Computed values

Crystal  Space group  System  Theory  Result  experimental value
NaBF4  I-4, tetragonal  -  r2SCAN  energy above competing phases 47 meV/atom  -
L12 NbRu3  -  -  PBE  volume 14.8 Å³/atom  -
Ca3Lu2Hf3O12  P1, triclinic  -  HSE06  calculated band gap 6.09 eV  -
Cs4HgAs2  R-3m, rhombohedral  -  r2SCAN+rVV10  density 4.52 g/cm³; energy above competing phases -79 meV/atom; cohesive energy 2.00 eV/atom  -
Ce2Mo3O10  I4/mmm, tetragonal  -  r2SCAN+U  calculated band gap 0.00 eV  -
β-Zr2N2S  -  -  PBE  formation energy -1.71 eV/atom  -
LiAuTe  P63mc, hexagonal  no spin  r2SCAN  formation energy -0.57 eV/atom  -
Ni3N  R-3c  -  r2SCAN  density 8.16 g/cm³; cohesive energy 4.65 eV/atom; states at Fermi level 0.436 per eV per atom  Ni3N (P6322): density = 7.91 g/cm³ (X-ray)
K2AlF5  P4/mmm  -  AFQMC on the volume (against r2SCAN+rVV10)  correction by AFQMC to the volume 2.4 %  -
Rb8As2Te9  P-1  -  HSE06  calculated least direct gap 1.16 eV  -
LiH6AsO6  P31c, trigonal  -  r2SCAN+rVV10  formation energy -1.30 eV/atom  -
ScPdSn  P-62c, hexagonal  -  PBE  formation energy -0.85 eV/atom  -
MgMnO2  P4/mmm, tetragonal  -  r2SCAN+U  density 4.52 g/cm³; energy above competing phases 37 meV/atom  -
SrNi4O8  R-3m, rhombohedral  -  r2SCAN+U  capacity on filling it with Li 115 mAh/g; mean voltage of filling it with Li 3.14 V  -
Cd2CoFeO6  R-3, rhombohedral  -  r2SCAN+U  volume 10.4 Å³/atom  -
Eu3Pt7B2  R-3m, rhombohedral  -  PBE  net magnetic moment 1.72 μB/atom  -